Computed values

Formula, Symmetry, Case, Theory, Remark, ω_max(Γ) [cm^-1]
BaIrRhB2, I-4m2, -, HSE06, without LO-TO splitting, 572
Al₆AsSb₅, "P3m1, #156", -, PET-OMAD-S (machine-learned potential), without LO-TO splitting, 346
Ba₂Lu₂O₅, "P4/mmm, #123", -, PBEsol, without LO-TO splitting, 723
CsPb2F5, I4/mmm, -, WC, without LO-TO splitting, 324
Fe₃In, "Pm-3m, #221", -, MACE-MPA-0 (machine-learned potential), without LO-TO splitting, 218
brownmillerite In₂O₅Sr₂, -, "+2.4% biaxial strain in the (100) plane, other dimensions held", PBEsol, without LO-TO splitting, 609
HfN₂Ti₂, "Immm, #71", at 2.5 GPa, PBEsol, without LO-TO splitting, 634
Ga7PBi6, I-4m2, -, PBEsol, without LO-TO splitting, 270